First-principles data

## Y3IrAl3SnGe in P-6, no. 174
hybrid DFT (HSE06) results
density of electronic states g(E) within roughly 0.2 eV on either side of the Fermi level: 0.204 states/eV per atom

## LaZn2GaAl in Imm2, no. 44, -0.5% biaxial strain in the (001) plane
rev-vdW-DF2 results
density of electronic states g(E) within roughly 0.2 eV on either side of the Fermi level: 0.293 states/eV per atom

## body-centered cubic Ag, +2.4% uniaxial strain along [001]
r2SCAN+D3(BJ) results
density of electronic states g(E) within roughly 0.2 eV on either side of the Fermi level: 0.266 states/eV per atom
average Fermi velocity: 14.48 10⁵ m/s
axial stress under uniaxial loading (tensile positive): -1.387 GPa

## Mg2Zr2Mn in I4/mmm, -2% uniaxial strain along [110]
mBEEF results
density of electronic states g(E) within roughly 0.2 eV on either side of the Fermi level: 0.713 states/eV per atom

## SrAg3Ga in I4mm
DFT (PBEsol) results
density of electronic states g(E) within roughly 0.2 eV on either side of the Fermi level: 0.469 states/eV per atom

## BaYCuNiO5 in P4mm
revTPSS results
density of electronic states g(E) within roughly 0.2 eV on either side of the Fermi level: 0.406 states/eV per atom

## CSe2 in P-3m1, no. 164
r2SCAN+rVV10 results
density of electronic states g(E) within roughly 0.2 eV on either side of the Fermi level: 0.562 states/eV per atom
average Fermi velocity: 6.303 10⁵ m/s
relative energy E_rel (reference: Cmce structure): 764.9 meV atom⁻¹

## Zn2LaAuTe4 in P2/m
vdW-DF3-opt2 results
density of electronic states g(E) within roughly 0.2 eV on either side of the Fermi level: 0.224 states/eV per atom

## TiP in Fm-3m, no. 225, on the lattice of ScP
hybrid DFT (HSE06) results
density of electronic states g(E) within roughly 0.2 eV on either side of the Fermi level: 0.656 states/eV per atom
average Fermi velocity: 5.974 10⁵ m/s

## HfVCr2N2 in Amm2, no. 38
v2-sregTM results
density of electronic states g(E) within roughly 0.2 eV on either side of the Fermi level: 0.756 states/eV per atom
degree of spin polarisation around EF: -3.06 %
largest on-site spin moment: 1.138 μB

## Au2InBi3 in P4/mmm, no. 123
LDA (VWN) results
remark: doubtful
density of electronic states g(E) within roughly 0.2 eV on either side of the Fermi level: 0.481 states/eV per atom

## AlB2-type VB2, -2.4% biaxial strain in the (0001) plane
DFT (PBEsol) results
density of electronic states g(E) within roughly 0.2 eV on either side of the Fermi level: 0.405 states/eV per atom
average Fermi velocity: 4.977 10⁵ m/s
energy difference ΔE with respect to the unstrained lattice: 22.06 meV atom⁻¹
average in-plane stress (σxx + σyy)/2 (tensile > 0): -19.95 GPa